First-principles data

Within HSE06 hybrid DFT, interstitial hydrogen neighboring a silicon vacancy (H(i)–V(Si)) in 4H-SiC (ground-state structure at each charge state q) (remark: not checked against measurements) is found to have an Ω_rel for q = -2 with E_F at the valence-band maximum of 4.0 Å^3, a trace of the relaxation volume tensor for q = -2, E_F at the CBM of 3.3 Å^3, a slope of defect formation energy vs. (001) biaxial tensile strain, charge state -2, Fermi level at VBM of -22 meV/%, a rate of change of the formation energy with uniaxial-stress tensile strain along [100], q = -2, Fermi energy at the valence band edge, lowest value over orientations of -24 meV/% and a max ∂E_form/∂ε for [100] uniaxial stress, tension positive, maximum taken over orientations, charge state q = -2, ε_F = VBM of 8 meV/%.